DFT results

- a free-standing (110) film of 4 cation layers cut from tetragonal (P42/nmc) HfO2, indexed on a 3.6 × 3.6 × 5.2 Å cell, bare, held to its symmetry: r2SCAN+rVV10 (remark: not checked against measurements; keeps its phase only while its symmetry is held) avg. bond length of surface O (CN = 2) 2.04 Å, ⟨q_Bader⟩ of surface O_2c -1.27 e, avg. bond length of surface O (CN = 3) 2.12 Å, ⟨q_Bader⟩ of surface O_3c -1.33 e
- a free-standing (100) film of 6 cation layers cut from polar orthorhombic (Pca21) ZrO2, polar axis c, bare: r2SCAN+rVV10 (remark: not checked against measurements) avg. bond length of surface O (CN = 2) 2.02 Å, ⟨q_Bader⟩ of surface O_2c -1.27 e, avg. bond length of surface O (CN = 3) 2.10 Å, ⟨q_Bader⟩ of surface O_3c -1.32 e, avg. bond length of surface O (CN = 4) 2.24 Å, ⟨q_Bader⟩ of surface O_4c -1.35 e
- a free-standing (210) film of 7 cation layers cut from antipolar orthorhombic (Pbca) Hf0.5Zr0.5O2, indexed on a 10.0 × 5.2 × 5.1 Å cell, Hf and Zr in alternate planes, bare: r2SCAN+rVV10 (remark: not checked against measurements) average bond length of 2-fold coordinated O at the surface with the higher vacuum level 2.00 Å, avg. O Bader charge (bound to 2 cations, higher-E_vac face) -1.27 e, average bond length of 3-fold coordinated O at the surface with the higher vacuum level 2.16 Å, avg. O Bader charge (bound to 3 cations, higher-E_vac face) -1.32 e